Computed values

trigonal Ag2 Ir1 Y3 in P-3m1 | revTPSS (remark: doubtful: it includes the strain energy of another functional's geometry) | energy of mixing from YIr and YAg in the Pm-3m structure: -28.24 meV/atom